Calculated properties

## TlAu3Rb2 [Pmma, orthorhombic]
HSE06 + SOC results
intrinsic Seebeck coefficient at 300 K with DOS scattering: -2 μV K⁻¹

## Ag2TiV2Se6 [C2/m]
r2SCAN + SOC results
magnetic anisotropy constant K: 0.075 MJ/m³
anisotropy energy E_ani: 0.054 meV per magnetic atom
anisotropy field B_a: 0.94 T

## CrRh2Pd [P4/mmm]
r2SCAN + SOC results
orbital magnetic moment of chromium with spins along c: 0.004 μ_B
orbital moment μ_L of Cr for spins parallel to the a axis: 0.018 μ_B

## AgBiIn4S8 [R3m]
DFT (r2SCAN) results
u_rms of Ag along c at 298 K: 0.140 Å
rms thermal displacement of Ag atoms normal to the c axis at 298 K: 0.144 Å
u_rms of Bi along c at 298 K: 0.095 Å
rms thermal displacement of Bi atoms normal to the c axis at 298 K: 0.123 Å
u_rms of In along c at 298 K: 0.124 Å
rms thermal displacement of In atoms normal to the c axis at 298 K: 0.110 Å

## P-43m Cu3TaSe4(100) on top of I4mm Pb2ZrTiO6(110) [perovskite (100)]
r2SCAN+rVV10 with HSE06 band edges results
hole barrier from Cu3TaSe4 into Pb2ZrTiO6: 0.34 eV
electron barrier from Pb2ZrTiO6 into Cu3TaSe4: -0.37 eV

## Bi4GeTe7 [P-3m1], holes
HSE06 + SOC results
Seebeck coefficient (1e+18 cm⁻³ doping, 600 K): 28 μV K⁻¹

## IrZnSbO6 [P4_2nm, tetragonal]
DFT (r2SCAN) results
Ir quadrupolar coupling magnitude: 522 MHz
Ir NQR frequency ν_NQR (highest line): 261 MHz

## U2AgBa3S9 [P3m1, trigonal]
r2SCAN+rVV10 results
Ag 4d electron count per atom (filled states): 9.7
silver 4d band centre (filled states only, valence band top at zero): -3.49 eV
Ba 5p electron count per atom (filled states): 6.0
barium 5p band centre (filled states only, valence band top at zero): -13.27 eV
U 6d electron count per atom (filled states): 3.0
U 5f electron count per atom (filled states): 2.9

## AuCoHf4P2 [Pm, monoclinic]
DFT (r2SCAN) results
(V_xx − V_yy)/V_zz at the Co site: 0.09
zz component of the Au electric-field-gradient tensor in its principal axis system: 28.2 ×10²¹ V/m²
(V_xx − V_yy)/V_zz at the Au site: 0.93

## orthorhombic perovskite strontium zirconate [Pnma, orthorhombic], N replacing O, Wyckoff position 8d at (0.21, 0.54, 0.71), chemical potential limit that minimizes the defect formation energy
r2SCAN with HSE06 band edges results
remark: further charges may be stable
formation energy at the VBM for charge state +1: 0.38 eV

## TlSbO2 [C2/c, monoclinic]
r2SCAN+rVV10 results
rms atomic displacement of thallium per Cartesian direction at 298 K: 0.132 Å
rms atomic displacement of antimony per Cartesian direction at 298 K: 0.115 Å
rms atomic displacement of oxygen per Cartesian direction at 298 K: 0.131 Å

## Pb2Mg2Ba [P4/nmm, tetragonal], hole-type charge carriers
r2SCAN + SOC results
remark: The undoped crystal's own electrons and holes change the coefficient by 10 μV/K or more up to 10²¹ per cm³ at 300 K, up to 10²¹ at 600 K and up to 10²¹ at 900 K, and the second set's often at heavier doping and lower temperature too. Those values, of which some even have their sign reversed, hang on the overlap, and on giving electrons and holes the same relaxation time. r2SCAN can close a real gap. HSE06 gives these bands no gap
Seebeck coefficient (1e+19 cm⁻³ doping, 300 K): -19 μV K⁻¹

## Fm-3m Li2O(111) on top of Cmc2_1 Si2N2O(100)
r2SCAN+rVV10 with HSE06 band edges results
remark: this method missed its lab check
hole barrier from Li2O into Si2N2O: 2.95 eV
electron barrier from Si2N2O into Li2O: 2.97 eV

## Zn2Co2Mn [R-3m, rhombohedral]
r2SCAN + SOC results
orbital magnetic moment of manganese with spins along c: 0.018 μ_B
orbital moment μ_L of Mn for spins parallel to the a axis: 0.014 μ_B

## AuCsAsS3 [C2/m, monoclinic]
r2SCAN+rVV10 results
zz component of the Au electric-field-gradient tensor in its principal axis system: -53.9 ×10²¹ V/m²
(V_xx − V_yy)/V_zz at the Au site: 0.10

## CrHgF6 [P-1, triclinic]
r2SCAN+U results
valence band effective density of states N_v at 300 K: 1.1e+20 per cm³
energy offset ΔE to the next same-spin valence band: 0.18 eV
E_VBM − E_VBM(opposite spin): 0.82 eV

## OsCu2K2O6 [R-3m, rhombohedral], Os-189 Moessbauer spectrometry
DFT (r2SCAN) results
nuclear quadrupole coupling constant of osmium: 0.37 mm/s
zz component of the Os electric-field-gradient tensor in its principal axis system: 0.51 ×10²¹ V/m²
(V_xx − V_yy)/V_zz at the Os site: 0.00

## In4Ni8Ca3 [P6_3mc, hexagonal]
DFT (r2SCAN) results
lowest plasmon energy: 11.83 eV

## Zn2AgK3F9 [P-3m1, trigonal]
hybrid DFT (HSE06) results
calculated band gap: 1.23 eV

## CuAu-ordered copper aluminum diselenide [P-4m2, tetragonal]
r2SCAN+rVV10 results
rms atomic displacement of copper per Cartesian direction at 298 K: 0.154 Å
rms atomic displacement of aluminum per Cartesian direction at 298 K: 0.115 Å
rms atomic displacement of selenium per Cartesian direction at 298 K: 0.122 Å

## IrMo3V4 [P4/mmm, tetragonal]
DFT (r2SCAN) results
zz component of the Ir electric-field-gradient tensor in its principal axis system: 1.76 ×10²¹ V/m²
(V_xx − V_yy)/V_zz at the Ir site: 0.00

## HfSnO4 [Cmmm], neutral Hf vacancy, Hf-rich
DFT (r2SCAN) results
defect formation energy without geometry optimisation: 19.43 eV
net moment change: 2 μ_B

## Ta4Ag2O11 [R-3c, rhombohedral], neutral Ta-site vacancy, 6b site (0, 0, 0), under Ta-rich conditions
DFT (r2SCAN) results
remark: ends as Ag on Ta's site beside a vacancy of Ag
E_form: 14.08 eV

## AgCaBa [I4mm, tetragonal]
DFT (r2SCAN) results
DOS at the Fermi level: 0.71 per eV per atom
unrenormalised electronic heat capacity coefficient: 4.98 mJ/(mol K²)

## InMnY3S7 [P6_3, hexagonal]
r2SCAN + SOC results
magnetic anisotropy constant K: -0.058 MJ/m³
anisotropy energy E_ani: -0.095 meV per magnetic atom

## IrCuAsO6 [C2/c, monoclinic]
r2SCAN+U results
zz component of the Ir electric-field-gradient tensor in its principal axis system: 8.80 ×10²¹ V/m²
(V_xx − V_yy)/V_zz at the Ir site: 0.26

## InAu4Ag [C2/m, monoclinic]
DFT (r2SCAN) results
(V_xx − V_yy)/V_zz at the In site: 0.12

## LiPb(CO3)2 [R-3]
hybrid DFT (HSE06) results
calculated minimum direct energy gap: 1.21 eV
calculated E_g^SOC: 0.91 eV

## Im-3 CoSb3(110) on Pn-3m SiC2N4(110)
r2SCAN+rVV10 results
d_min (film–substrate): 1.86 Å

## KScO2 [R-3m], Fe on Sc's site, in the growth that favours it most
r2SCAN with HSE06 band edges results
formation energy at the VBM for charge state +1: -0.60 eV

## Sc2ZnO4 [Fd-3m, cubic], Cl replacing O, under the most favorable growth conditions for the defect
r2SCAN with HSE06 band edges results
remark: further charges may be stable
defect formation enthalpy with the Fermi energy at midgap: 0.54 eV

## In8PtLa2 [P4/mmm, tetragonal]
DFT (r2SCAN) results
zz component of the Pt electric-field-gradient tensor in its principal axis system: -2.26 ×10²¹ V/m²
(V_xx − V_yy)/V_zz at the Pt site: 0.00